Simulation summary

Compound  Case  Functional  Remark  Result
bare Ta(110)  ordered monolayer of the phosphonic acid C10H6F17O3P (R-PO(OH)2 → RPO3H* + ½ H2, R = 1H,1H,2H,2H-perfluorodecyl)  r2SCAN+rVV10 on rev-vdW-DF2 geometries  not checked against measurements; a small difference, which magnifies errors  ΔE_rxn per additional molecule for a coverage change from 2.61 to 3.26 nm⁻² (exothermic if negative) -3.4 eV; ΔE_rxn per additional molecule for a coverage change from 3.26 to 3.72 nm⁻² (exothermic if negative) -3.8 eV
bare, unpassivated (-111) surface of the monoclinic polymorph of ZrO2  F atom (in C4F4; bonded to C, and to Zr of the surface) of reacted hexafluorobutadiene (split into C4F4 (on O and Zr) and 2 × F (on Zr)), at a coverage of 0.75/nm²  r2SCAN on r2SCAN+rVV10 geometries  other products may be lower  net Bader charge of the fluorine atom in the ground state -0.64 e; atoms-in-molecules (AIM) charge on F with the core vacancy present and its charge counted 0.04 e; core-hole-induced increase in the adsorbate's Bader electron count (overestimates CT) 0.27
reaction Ru(CH2CHCHCH2)(PhEt)* → Ru(CH2CHCHCH2)* + PhEt* on Ru(0001) precovered with 0.6 PhEt per nm²  1.59 nm² cell, PhEt: ethylbenzene  RPBE//rev-vdW-DF2  the reactant is unbound in this method, so this means little  E_a from the adsorbed reactant 0.03 eV
amorphous In-Ga-O with In:Ga = 3:1  In atom (bonded to 6 O; 3.74 Å from the defect) at an O vacancy holding two H (charge +2; as one H on metal and a hydroxyl; the missing O was bonded to 1 In and 2 Ga; nearest metals Ga at 1.7 Å, Ga at 2.2 Å, In at 2.4 Å, In at 3.2 Å and Ga at 3.4 Å)  LAK on r2SCAN geometries  such values missed their lab check, which had only other elements; a learned potential made the glass; includes a lasting rearrangement of the glass  QCC C_Q for In-115 -228 MHz